Calculated properties

Task: estimate the r2SCAN result for Rh₃Pt₂Cu (C2/m, No. 12).
Answer: nearest-neighbour spacing d(Rh–Rh) 2.66 Å and d_NN(Pt–Cu) 2.67 Å